With r2SCAN+rVV10, we obtain for monoclinic Ni₂₅Bi₁₅S₁₆ (space group Pm, No. 6) a volume per atom of 18.0 Å^3/atom. With r2SCAN+U+rVV10, we obtain for VBO4 (space group I-4) a modulus of elasticity in shear of 26 GPa and a modulus of elasticity of 56 GPa. With r2SCAN+U+rVV10, we obtain for the trigonal Tl₃V₅O₁₄ (101̄0) surface (space group P31m, No. 157) a surface energy γ of 0.64 J m-2. Calculations on CaMo4Ru45Os6 (space group P-6m2) with r2SCAN yield a density of 13.11 g cm⁻³, an energy relative to competing phases of 49 meV per atom, an energy of cohesion of 6.34 eV per atom and a total DOS at the Fermi energy of 0.79 per eV per atom. With r2SCAN, we obtain for NaSr5GeSe5 (space group Amm2) a modulus of elasticity in shear of 22 GPa and a modulus of elasticity of 55 GPa. Calculations on CdSe2 (space group P-421m) with r2SCAN+rVV10 yield a B_0 of 34 GPa. With the RPA on parting layers (on PBEsol's orbitals, with optB86b-vdW's spacing and relaxation), we obtain for monoclinic Ge₂SeS (space group P2₁/m, No. 11) a RPA interlayer binding energy of 29.9 meV Å⁻². Calculations on Li3AgIn4S8 (space group P-4) with r2SCAN yield a B_0 of 44 GPa. Calculations on triclinic LuW₁₅O₄₈ (space group P1, No. 1) with r2SCAN+U (remark: the magnetic order is undecided) yield a net magnetization of 0.03 μB/atom. Calculations on Cs2GeAs2 (space group Ibam) with rev-vdW-DF2 yield a density of 4.43 g cm⁻³ and an energy relative to competing phases of -36 meV per atom. With r2SCAN+rVV10, we obtain for Mg12Zn3NbTe16 (space group I-42m) (remark: the magnetic order is undecided) a largest local moment of 1.91 μ_B, a net magnetization of 0.03 T and a FM stabilisation energy against the most favourable competing order of 0.0 meV per magnetic atom. With r2SCAN, we obtain for Sr5La3Ru4Ta4O24 (space group P1) a volume per atom of 12.7 Å^3/atom. With r2SCAN, we obtain for cubic CoIrZnAl (space group F4̄3m, No. 216) a density of 11.15 g cm⁻³, an energy relative to competing phases of 75 meV per atom, an energy of cohesion of 4.70 eV per atom and a total DOS at the Fermi energy of 0.23 per eV per atom. Calculations on the monoclinic Th₂Ir₂Pt₄Ga (001) surface (space group C2/m, No. 12) with RPBE yield a ΔE_H (RPBE) of -0.23 eV, a RPBE adsorption energy of CH₃ of 1.19 eV and a RPBE adsorption energy difference ΔE_H − ΔE_CH₃ of -1.43 eV. With r2SCAN, we obtain for YThGe2 (space group Cmcm) a heat of formation of -0.93 eV per atom. Calculations on the (010) surface of NaB3C2N2 (space group Pm) with r2SCAN+rVV10 yield a surface energy γ of 0.32 J m-2. Calculations on hexagonal W₃C₂ (space group P6₃/mmc, No. 194) with r2SCAN yield a density of 16.37 g cm⁻³, an energy relative to competing phases of 114 meV per atom, an energy of cohesion of 7.85 eV per atom and a total DOS at the Fermi energy of 0.28 per eV per atom. Calculations on orthorhombic Ba₈Zr₃TiSe₂S₁₄ (space group Cmmm, No. 65) with vdW-DF3-opt2 yield a heat of formation of -2.01 eV per atom. With r2SCAN+rVV10, we obtain for monoclinic Sr₄BiO₇ (space group P2₁, No. 4) a heat of formation of -2.41 eV per atom. With r2SCAN, we obtain for tetragonal Ca₅Mg₄(AsO₄)₆ (space group I4₁22, No. 98) a net magnetization of 0.00 μB/atom. With HSE06, we obtain for rhombohedral K₃Zr(SO₄)₃F (space group R3, No. 146) a theoretical energy band gap of 4.51 eV. Calculations on tetragonal W₁₀Ge₁₀Si₉ (space group P4̄, No. 81) with r2SCAN yield a net magnetization of 0.00 μB/atom. With r2SCAN, we obtain for the (111) surface of Ni2ZnAl (space group Fm-3m) (no spin) a surface energy γ of 2.07 J m-2. With r2SCAN, we obtain for rhombohedral MgAl₂O₄ (space group R3m, No. 160) a heat of formation of -3.23 eV per atom. When MgAl2O4 (Fd-3m) is measured, the formation enthalpy is -2299.1 kJ/mol (298.15 K, oxide melt solution calorimetry). Calculations on Ta2O5 (space group P63/mmc) with r2SCAN yield an energy gain on self-trapping of an excess electron of 0.11 eV, an electron polaron level below the CBM of 0.77 eV and an E_ST (electron localised on a metal or metalloid) of 0.11 eV. With r2SCAN, we obtain for rhombohedral CuZr₂N₃ (space group R3̄m, No. 166) a net magnetization of 0.00 μB/atom. Calculations on Li3Hf9Ni3Pd5PtAl3Sn6 (space group Cm) with r2SCAN yield a heat of formation of -0.71 eV per atom. Calculations on monoclinic Cu₇Ge₂ (space group P2₁/m, No. 11) with r2SCAN yield a heat of formation of 0.01 eV per atom. With BEEF-vdW, on RPBE's structures, we obtain for the cubic ZnNi₆O₈ (111) surface (space group Fm3̄m, No. 225) (slab: large) an OH adsorption energy (BEEF-vdW) of 0.49 eV, an OOH adsorption energy (BEEF-vdW) of 3.21 eV and an E_ads(OH) − E_ads(OOH) (BEEF-vdW) of -2.72 eV. Calculations on orthorhombic CuZnNiTeO₆ (space group Ibca, No. 73) with HSE06 yield a theoretical direct band gap of 3.14 eV. Calculations on trigonal LiCuAl₂O₄ (space group P3̄m1, No. 164) with r2SCAN yield a modulus of elasticity in shear of 96 GPa and a modulus of elasticity of 242 GPa. Calculations on triclinic Cu₂WMoO₈ (space group P1̄, No. 2) with PBEsol yield a volume per atom of 11.1 Å^3/atom.